Simulation summary

## MnCo5Ge3 in P63/mcm, Zn incorporated on the Co sublattice (11-fold site), 1/20 substitution
GGA-PBEsol results
remark: not the ground state
substitution energy: 0.85 eV

## Ag2ZnSiS4 in Pc, Hg incorporated on the Zn sublattice, 1/4 substitution
MACE-MPA-0 (machine-learned potential) results
substitution energy: 1.35 eV